Simulation summary

According to LAK on r2SCAN geometries, a Ga atom (bonded to 4 O at 1.81 to 1.91 Å) in non-crystalline InGaZnO<sub>4</sub> (non-defective cell, melt-quench realization 3) (remark: such values missed their lab check; a learned potential made the glass) has a nuclear quadrupole coupling constant C_Q of ⁷¹Ga of 21.0 MHz.